Calculated properties

Task: estimate the PBEsol ΔSCF on r2SCAN geometries result for calcium incorporated on the gallium sublattice adjacent to scandium incorporated on the gallium sublattice in GaN (charge -1, atom: N with 2 Ga at 1.89 Å, 1 Sc at 2.00 Å and 1 Ca at 2.23 Å, 2.0 Å from the defect) (remark: such values missed their lab check).
Answer: core-level N 1s binding-energy shift (relative to the perfect crystal) -1.52 eV

Task: estimate the DFT (r2SCAN) result for TaAl3 [#139] (D022 structure, in shear on (001) along [110], other stresses relaxed) (remark: not checked against measurements; approximate; only a few wavevectors were tested).
Answer: true stress at the first instability (by a soft phonon) 17.4 GPa and engineering shear strain at the first instability 20.0 %

Q: What does RPBE give for interstitial F at the coincidence interface of Al3Sc(111) with N-terminated wurtzite AlN(000-1) (one solute atom per 1.16 nm², matched at 4:13 surface cells, rotated by 13.9°, AlN strained by 3.2% and 3.2%) (remark: the same calculation in r2SCAN missed its lab check; an idealized interface, with no sites tried inside the AlN; the conductor would break within itself first; the fracture surfaces are metastable; includes a transfer of charge that parted faces wouldn't have)?
A: The Rice-Wang change in the work of separation per solute atom (negative if embrittling) (solute on the AlN fracture surface) is 1.14 eV.

Task: estimate the hybrid DFT (HSE06) result for platinum incorporated on the scandium sublattice in cubic Sc2O3 [#206] (on the 24d site with 6 O neighbours at a mean 2.12 Å) (remark: spin-orbit coupling matters here, and is left out; less sure for a partly filled d or f shell; the host's gap may be too narrow).
Answer: transition level above valence band (+2/+1) 0.81 eV, transition level below conduction band (+2/+1) 4.90 eV, transition level above valence band (-1/-3) 4.25 eV and transition level below conduction band (-1/-3) 1.46 eV

Q: What does r2SCAN+rVV10 give for a shorted metal-ferroelectric-metal structure of Pca2_1 Hf0.5Zr0.5O2(001) with Ti-terminated TiN(111) as top and bottom electrodes (8 cation planes thick, ordered alloy, rock-salt TiN strained to fit the film, single domain, polarization counted from cubic fluorite, with Si in place of all the outermost cations at its top interface, polarized away from the top interface, at the interface that the polarization points away from) (remark: not checked against measurements; an interface reacted; the film became distorted at an interface; the film reconstructed here)?
A: The distance from the film's outermost cations to the electrode's first plane is 2.56 Å, the buckling of the electrode's first plane is 0.22 Å, the Bader charge of the nearer half of the electrode is 7.88 e/nm², the mean Bader charge of the film's outermost O is -1.50 e and the greatest height of the film's O beyond its outermost cations is 1.52 Å.

Q: What does hybrid DFT (HSE06) give for (V_N + O) near the interface of polar-oriented GaN with overlying Si3N4 (1.4 Å into the amorphous Si3N4 from interface 2, the N face, (000-1), of GaN against Si3N4) (remark: one site in one model; shallow levels aren't counted)?
A: The stable charge with the Fermi level at the VBM of GaN is 1 e and the stable charge with the Fermi level at the CBM of GaN is -1 e.

Q: What does r2SCAN+rVV10 give for the reaction Ga(CH3)3(g) + H* → Ga(CH3)2* + CH4(g) (exchange with a surface group; the two bonds swap partners) at a surface Si atom on H-terminated Si(111) (1.15 nm² cell) (remark: not checked against measurements)?
A: The adsorption energy before reaction (negative if bound) is -0.37 eV, the reaction energy (from the separated reactants to the separated products) is -0.92 eV, the reaction energy (from the separated reactants to the adsorbed products, before desorption) is -1.06 eV and the desorption energy of the gaseous product is 0.15 eV.

Q: What does rev-vdW-DF2 on r2SCAN+rVV10 geometries give for one NH3 molecule in a-As2Se3 (at one cell's lowest site, centred 2.97 Å from the nearest atom of the undisturbed glass, closest contact N to As 2.64 Å) (remark: not checked against measurements; a learned potential made the glass)?
A: The solution energy (from the free gas, negative if bound) is -0.49 eV.

Q: What does r2SCAN-D4/SMD//B3LYP-D4 with no outer waters give for the aqueous conversion of [Cu(C3H5O3)(H2O)2] (distorted T-shaped, singlet, ligand bound by 1 carboxyl O, protonated at alcohol O) to [Cu(C3H5O3)(H2O)] (linear, singlet, ligand bound by 1 carboxyl O, protonated at alcohol O) (balanced by liquid water; ligand, in any protonation state: L-lactate) (remark: not checked against measurements)?
A: The standard Gibbs energy change at 25 °C is -0.8 kJ/mol.

Task: estimate the DFT (r2SCAN) result for O on C's site next to Ti on Si's site in 4H-SiC [P63mc] (4H polytype, charge 0, on the C site with 4 Si at 1.88 to 1.90 Å and the Si site with 4 C at 1.88 to 1.89 Å, atom: C with 3 Si at 1.86 to 1.88 Å and 1 Ti at 2.00 Å, 2.0 Å from the defect) (remark: the ground state's spin is unsure).
Answer: Bader charge of C (ground state) -2.50 e and change in the Bader charge of C (from the perfect crystal) 0.23 e

Task: estimate the PBEsol + non-self-consistent spin-orbit coupling on rescaled r2SCAN geometries result for a freestanding 0.73-nm-thick (100)-oriented thin film of PtAl [#198] (6 atomic layers, both faces Al/Pt-terminated and cut 0.92 Å above the next Al/Pt layer, with 4.2 Cl atoms/nm² adsorbed in an ordered layer on the top face).
Answer: density of states at the Fermi level (per atom of the conductor) 0.259 states/(eV atom)

Task: estimate the TASK on r2SCAN geometries result for GaP (F-43m) with C on 1.56% of the Ga sites (3.9×10²⁰ cm⁻³) (periodic array of neutral dopants, at the undoped r2SCAN lattice, no spin-orbit coupling) (remark: not checked against measurements).
Answer: energy of the conduction valley at L relative to the band edge (undoped host) 0.232 eV, change on doping in the energy of the conduction valley at L relative to the band edge 0.088 eV and energy of the conduction valley at Γ relative to the band edge (undoped host) 0.797 eV